formula & symmetry & case & method & remark & result \\
\hline
Pd-Cu-Sn compound Pd2CuSn & P4/mmm, tetragonal & at a pressure of 2 GPa & r2SCAN & without LO-TO splitting & top zone-centre optical mode 206 cm-1 \\
Ru-Cu-Ir-Co compound Ru6Cu2IrCo6 & Cm, monoclinic & [001] axis strained uniaxially by -1.6% & r2SCAN & not the ground state; doubtful: two programs disagree under PBEsol & net magnetization 1.12 Bohr magnetons per atom \\
Co4Al3Ge & Pmmm & -3% uniaxial strain along [001] & PBEsol & - & unit-cell edge length a 2.974 angstrom; b 3.920 angstrom; lattice parameter c 7.747 angstrom; D_calc 7.158 g cm⁻³; mean nearest-neighbour distance 2.423 angstrom; minimum distance from Al to its nearest neighbors 2.418 angstrom \\
MgHg2Te3 & Imm2 & - & r2SCAN & - & me* 0.06 m_0 \\
CdZn2HgTe4 & I-4 & - & PBEsol & - & me* 0.04 m_0 \\
In6GaAlN8 & P3m1 & -1.2% biaxial strain in the (0001) plane & r2SCAN & - & volume 14.1 Å^3/atom \\
HfTi2S6 & P-31m & - & rev-vdW-DF2 & - & formation energy per atom -1.54 eV/atom \\
Hf-W-Mn compound HfWMn4 & F-43m, cubic & [111] axis strained uniaxially by +4.5% & PET-OMAD-S (machine-learned potential) & - & strain energy 12.39 meV atom⁻¹; uniaxial stress (tension positive) 7.094 GPa \\
Au3BiSe4 (gold bismuth selenide) & C2/m, monoclinic & - & PBEsol & - & formation energy per atom -0.09 eV/atom \\
C10H10Br2N2Pd & C2/m, monoclinic & -1% equibiaxial strain in (100) & rVV10 & doubtful & me* 1.43 m_0 \\
In2Al3AsSb4 & R3m, rhombohedral & - & PET-OMat-S (machine-learned potential) & - & arithmetic mean of the Voigt and Reuss shear moduli 23.76 GPa; modulus of elasticity (Hill average) 60.67 GPa; second-order elastic constant C11 80.79 GPa; second-order elastic constant C12 29.85 GPa; second-order elastic constant C13 24.14 GPa; second-order elastic constant C33 90.13 GPa \\
Sc6AlN7 (scandium aluminum nitride) & I4/mmm, tetragonal & at a pressure of 3 GPa & r2SCAN & - & calculated smallest valence-to-conduction band gap at the same k-point 0.370 eV \\